DFT results

According to r2SCAN, cubic Cr5VS8 (#216) has a calculated band gap of 0.16 eV.
According to r2SCAN, tetragonal CsSrTaO4 (#129) has a formation energy of -2.96 eV/atom.
According to r²SCAN+U, cubic TlNbF6 (#225) has a density of 3.26 g/cm³.
At the r2SCAN level, cubic NaOsO3 (#204) shows a density of 7.92 g/cm³, an energy above competing phases of 12 meV/atom and a cohesive energy of 4.97 eV/atom.
At the r2SCAN level, monoclinic NaBaFe2O6 (#12) shows a calculated band gap of 0.20 eV.
According to r2SCAN, tetragonal Th3Pt4Sb4 (#121) has a density of 10.70 g/cm³, an energy above competing phases of 187 meV/atom and a cohesive energy of 5.63 eV/atom.
According to r²SCAN+rVV10, orthorhombic LiAg3S2 (#72) has a bulk modulus of 43 GPa.
According to r²SCAN+U, triclinic K3Ni2O5 (#2) has a density of 3.23 g/cm³ and an energy above competing phases of 68 meV/atom.